{"compound": "one K atom on free-standing monolayer 1T-HfS2 with one S vacancy in the upper face", "method": "RPBE on r2SCAN+rVV10 geometries", "remark": "the same calculation in r2SCAN+rVV10 missed its lab check", "energy relative to the free atom (at the transition state for passing through) [eV]": 2.44, "energy relative to an adatom on the pristine sheet (at the transition state for passing through) [eV]": 4.78}
{"compound": "single Ru atom on unsupported 1H-phase WSe₂ monolayer with one W atom removed", "method": "HSE06+rVV10 on r2SCAN+rVV10 geometries", "remark": "the same calculation in r2SCAN+rVV10 missed its lab check; the saddle is unconfirmed", "energy relative to the free atom (at the transition state for passing through) [eV]": -4.20, "energy relative to an adatom on the pristine sheet (at the transition state for passing through) [eV]": -2.25}
{"compound": "Si/V_C-graphene (one Si atom, single vacancy, free-standing sheet)", "method": "rev-vdW-DF2 on r2SCAN+rVV10 geometries", "remark": "r2SCAN+rVV10 missed the one such barrier measured; partly strain, at r2SCAN+rVV10's lattice constant", "energy relative to the free atom (at the transition state for passing through) [eV]": -7.50}
{"compound": "single Ru atom on free-standing monolayer 1H-MoS₂ doped with O at both S sites of one column", "method": "RPBE on r2SCAN+rVV10 geometries", "remark": "the same calculation in r2SCAN+rVV10 missed its lab check", "energy relative to the free atom (at the transition state for passing through) [eV]": 0.98, "energy relative to an adatom on the pristine sheet (at the transition state for passing through) [eV]": 3.24}
{"compound": "Ta adatom on free-standing 1L 1H-WSe₂ with a WSe6 nanopore (one W and all six Se bonded to it absent)", "method": "r2SCAN+rVV10", "remark": "this method missed its lab check; may not be converged; the empty opening is metastable", "energy relative to the free atom (at the transition state for passing through) [eV]": -8.92, "energy relative to bulk Ta (at the transition state for passing through) [eV]": -0.62, "energy relative to an adatom on the pristine sheet (at the transition state for passing through) [eV]": -6.93}
{"compound": "one Cr atom on free-standing graphene with a divacancy whose 4 rim atoms are each terminated by one H", "method": "RPBE on r2SCAN+rVV10 geometries", "remark": "the same calculation in r2SCAN+rVV10 missed its lab check", "energy relative to the free atom (at the transition state for passing through) [eV]": 0.18, "energy relative to an adatom on the pristine sheet (at the transition state for passing through) [eV]": 0.13}
{"compound": "single-atom Sn on a free-standing graphene monolayer with a 4-atom vacancy (central C + 3 first neighbours)", "method": "RPBE on r2SCAN+rVV10 geometries", "remark": "the same calculation in r2SCAN+rVV10 missed its lab check; a lower path may be missing", "energy relative to the free atom (at the transition state for passing through) [eV]": 0.87, "energy relative to an adatom on the pristine sheet (at the transition state for passing through) [eV]": 0.85}
{"compound": "single-atom Zn on a free-standing graphene monolayer with a 4-atom vacancy (central C + 3 first neighbours)", "method": "rev-vdW-DF2 on r2SCAN+rVV10 geometries", "remark": "the same calculation in r2SCAN+rVV10 missed its lab check; a lower path may be missing", "energy relative to the free atom (at the transition state for passing through) [eV]": 1.21, "energy relative to an adatom on the pristine sheet (at the transition state for passing through) [eV]": 1.34}
{"compound": "one Ir adatom on defective free-standing monolayer 1T-PtSe₂ (one Pt vacancy)", "method": "RPBE on r2SCAN+rVV10 geometries", "remark": "the same calculation in r2SCAN+rVV10 missed its lab check; the highest hop lies on one face, not in the crossing", "energy relative to the free atom (at the transition state for passing through) [eV]": -4.86, "energy relative to an adatom on the pristine sheet (at the transition state for passing through) [eV]": -1.70}
{"compound": "one Fe adatom on defective free-standing monolayer 1T-PtSe₂ (one Pt vacancy)", "method": "RPBE on r2SCAN+rVV10 geometries", "remark": "the same calculation in r2SCAN+rVV10 missed its lab check; may not be converged; the atom pulls one of the sheet's from its place", "energy relative to the free atom (at the transition state for passing through) [eV]": -2.60, "energy relative to an adatom on the pristine sheet (at the transition state for passing through) [eV]": -0.96}
{"compound": "Cr single atom on pristine 1T-phase PtSe₂ monolayer, free-standing", "method": "RPBE on r2SCAN+rVV10 geometries", "remark": "the same calculation in r2SCAN+rVV10 missed its lab check; may not be converged", "energy relative to the free atom (at the transition state for passing through) [eV]": -0.90}
{"compound": "one Re atom on free-standing monolayer h-BN with a six-atom hole (one ring) whose 6 rim atoms each carry one H", "method": "RPBE on r2SCAN+rVV10 geometries", "remark": "the same calculation in r2SCAN+rVV10 missed its lab check; the path didn't fully converge; a second code binds it more weakly", "energy relative to the free atom (at the transition state for passing through) [eV]": 0.46}
{"compound": "one H atom on unsupported pristine single-layer graphene", "method": "rev-vdW-DF2 on r2SCAN+rVV10 geometries", "remark": "r2SCAN+rVV10 missed the one such barrier measured; partly strain, at r2SCAN+rVV10's lattice constant", "energy relative to the free atom (at the transition state for passing through) [eV]": 3.18, "energy relative to ½ H2 (at the transition state for passing through) [eV]": 5.60}
{"compound": "Sc single atom on pristine 1T-phase PtSe₂ monolayer, free-standing", "method": "RPBE on r2SCAN+rVV10 geometries", "remark": "the same calculation in r2SCAN+rVV10 missed its lab check; may not be converged", "energy relative to the free atom (at the transition state for passing through) [eV]": -3.30}
{"compound": "W adatom on a free-standing 1T-HfSe₂ monolayer with a nearest-neighbour Se divacancy across the layer, one vacancy in the top and one in the bottom face", "method": "HSE06+rVV10 on r2SCAN+rVV10 geometries", "remark": "the same calculation in r2SCAN+rVV10 missed its lab check; may not be converged; includes a lasting relaxation of the sheet; the empty opening is metastable", "energy relative to the free atom (at the transition state for passing through) [eV]": -4.06, "energy relative to an adatom on the pristine sheet (at the transition state for passing through) [eV]": -0.01}
{"compound": "Ti adatom on a free-standing InSe monolayer containing a single top-layer Se vacancy", "method": "HSE06+rVV10 on r2SCAN+rVV10 geometries", "remark": "the same calculation in r2SCAN+rVV10 missed its lab check", "energy relative to the free atom (at the transition state for passing through) [eV]": -2.69, "energy relative to an adatom on the pristine sheet (at the transition state for passing through) [eV]": -1.20}
{"compound": "single Pd adatom on a free-standing pristine 1H-MoS₂ monolayer", "method": "HSE06+rVV10 on r2SCAN+rVV10 geometries", "remark": "the same calculation in r2SCAN+rVV10 missed its lab check; the top is a crossing of two electronic states", "energy relative to the free atom (at the transition state for passing through) [eV]": 3.17}
{"compound": "one Mn atom on free-standing monolayer 1H-MoTe2 with one Te vacancy in the upper face", "method": "rev-vdW-DF2 on r2SCAN+rVV10 geometries", "remark": "the same calculation in r2SCAN+rVV10 missed its lab check; the path didn't fully converge", "energy relative to the free atom (at the transition state for passing through) [eV]": -2.23, "energy relative to an adatom on the pristine sheet (at the transition state for passing through) [eV]": -1.66}
{"compound": "Rh adatom on a free-standing 1T-PtSe₂ monolayer with a nearest-neighbour Se divacancy across the layer, one vacancy in the top and one in the bottom face", "method": "rev-vdW-DF2 on r2SCAN+rVV10 geometries", "remark": "the same calculation in r2SCAN+rVV10 missed its lab check", "energy relative to the free atom (at the transition state for passing through) [eV]": -3.77, "energy relative to an adatom on the pristine sheet (at the transition state for passing through) [eV]": -0.43}
{"compound": "Y single atom on pristine 1T-phase SnS₂ monolayer, free-standing", "method": "RPBE on r2SCAN+rVV10 geometries", "remark": "the same calculation in r2SCAN+rVV10 missed its lab check; a lower path may be missing; may not be converged", "energy relative to the free atom (at the transition state for passing through) [eV]": -3.54}
{"compound": "single Mo atom on freestanding 1T-PtSe₂ monolayer with one Se vacancy in the top Se layer", "method": "HSE06+rVV10 on r2SCAN+rVV10 geometries", "remark": "the same calculation in r2SCAN+rVV10 missed its lab check", "energy relative to the free atom (at the transition state for passing through) [eV]": -1.44, "energy relative to an adatom on the pristine sheet (at the transition state for passing through) [eV]": 0.13}
{"compound": "one Mo atom on free-standing pristine monolayer 1H-WSe2, at 2% biaxial tension", "method": "HSE06+rVV10 on r2SCAN+rVV10 geometries", "remark": "the same calculation in r2SCAN+rVV10 missed its lab check; the top is a crossing of two electronic states", "energy relative to the free atom (at the transition state for passing through) [eV]": 0.02}
{"compound": "one Ti atom on free-standing monolayer 1H-WSe2 with O in place of one Se of the upper face", "method": "rev-vdW-DF2 on r2SCAN+rVV10 geometries", "remark": "the same calculation in r2SCAN+rVV10 missed its lab check", "energy relative to the free atom (at the transition state for passing through) [eV]": -1.06, "energy relative to an adatom on the pristine sheet (at the transition state for passing through) [eV]": 0.69}
{"compound": "Al adatom on a free-standing 1T-PtS₂ monolayer with a nearest-neighbour S divacancy across the layer, one vacancy in the top and one in the bottom face", "method": "RPBE on r2SCAN+rVV10 geometries", "remark": "the same calculation in r2SCAN+rVV10 missed its lab check; the empty opening is metastable", "energy relative to the free atom (at the transition state for passing through) [eV]": -2.85, "energy relative to an adatom on the pristine sheet (at the transition state for passing through) [eV]": -1.57}
{"compound": "one potassium atom on an unsupported 1H-WSe₂ monolayer with a pair of selenium vacancies stacked directly above one another in the two faces", "method": "r2SCAN+rVV10", "remark": "this method missed its lab check; the top is a crossing of two electronic states; the highest hop lies on one face, not in the crossing", "energy relative to the free atom (at the transition state for passing through) [eV]": 3.64, "energy relative to bulk K (at the transition state for passing through) [eV]": 4.56, "energy relative to an adatom on the pristine sheet (at the transition state for passing through) [eV]": 4.86}
{"compound": "one Ti atom on free-standing monolayer 1H-NbS2 with two S vacancies, one in each face and as close as they can be", "method": "rev-vdW-DF2", "remark": "the same calculation in r2SCAN+rVV10 missed its lab check", "energy relative to the free atom (at the transition state for passing through) [eV]": -4.47, "energy relative to bulk Ti (at the transition state for passing through) [eV]": 0.92, "energy relative to an adatom on the pristine sheet (at the transition state for passing through) [eV]": 2.58}
{"compound": "one Li atom on free-standing monolayer 1H-WS2 with two S vacancies, one in each face and as close as they can be", "method": "HSE06+rVV10 on r2SCAN+rVV10 geometries", "remark": "the same calculation in r2SCAN+rVV10 missed its lab check; the path crosses beside the opening", "energy relative to the free atom (at the transition state for passing through) [eV]": 2.65, "energy relative to an adatom on the pristine sheet (at the transition state for passing through) [eV]": 4.07}
{"compound": "Li single atom + V_Se(top) in free-standing 1H-MoSe₂ monolayer", "method": "r2SCAN+rVV10", "remark": "this method missed its lab check; the top is a crossing of two electronic states", "energy relative to the free atom (at the transition state for passing through) [eV]": 1.02, "energy relative to bulk Li (at the transition state for passing through) [eV]": 2.64, "energy relative to an adatom on the pristine sheet (at the transition state for passing through) [eV]": 2.62}
{"compound": "W adatom on a free-standing 1T-TiS₂ monolayer with a nearest-neighbour S divacancy across the layer, one vacancy in the top and one in the bottom face", "method": "HSE06+rVV10 on r2SCAN+rVV10 geometries", "remark": "the same calculation in r2SCAN+rVV10 missed its lab check; the empty opening is metastable", "energy relative to the free atom (at the transition state for passing through) [eV]": -3.96, "energy relative to an adatom on the pristine sheet (at the transition state for passing through) [eV]": 1.32}
{"compound": "one Mo atom on free-standing monolayer 1H-MoS2 with Re in place of one Mo", "method": "r2SCAN+rVV10", "remark": "this method missed its lab check", "energy relative to the free atom (at the transition state for passing through) [eV]": -0.16, "energy relative to bulk Mo (at the transition state for passing through) [eV]": 5.83, "energy relative to an adatom on the pristine sheet (at the transition state for passing through) [eV]": 1.02}
{"compound": "single Ga atom on freestanding 1T-PtS₂ monolayer with one S vacancy in the top S layer", "method": "rev-vdW-DF2 on r2SCAN+rVV10 geometries", "remark": "the same calculation in r2SCAN+rVV10 missed its lab check; may not be converged", "energy relative to the free atom (at the transition state for passing through) [eV]": -1.03, "energy relative to an adatom on the pristine sheet (at the transition state for passing through) [eV]": 0.75}
{"compound": "single Ir atom on a pristine 2D GaSe sheet, one monolayer thick and freestanding", "method": "r2SCAN+rVV10", "remark": "this method missed its lab check; may not be converged", "energy relative to the free atom (at the transition state for passing through) [eV]": -1.60, "energy relative to bulk Ir (at the transition state for passing through) [eV]": 5.99}